Computed values

Compound	Space group	Method	Result	experiment
Cd₄TeS₃	Pmn2₁, no. 31	r²SCAN+rVV10	mass per unit volume 5.15 g/cm³; E_compound − E_competing phases 15 meV/atom; cohesive energy 2.83 eV atom⁻¹	-
Ti₃O₅	C2/m, no. 12	DFT-r2SCAN	mass per unit volume 4.28 g/cm³; DOS at the Fermi level 0.253 per eV per atom	density 4.21 g/cm³ (298 K)